DFT results

tetragonal InPt6Y (space group P4/mmm) | r²SCAN | interband ε_2 averaged over 800–2500 nm 34
NiRh4Ga3 (space group R-3m) | r²SCAN | interband ε_2 averaged over 800–2500 nm 29
BaAu6Ga (space group R-3m) | r²SCAN | interband ε_2 averaged over 800–2500 nm 37
monoclinic ordered Hf0.5Ti0.5Ni (space group P2_1/m) | r²SCAN | interband ε_2 averaged over 800–2500 nm 43